Formula & Space group & Functional & Average interband dielectric loss factor ε″ over the 800–2500 nm band \\
\hline
PdPtCuIn & Pmmm & r²SCAN & 46 \\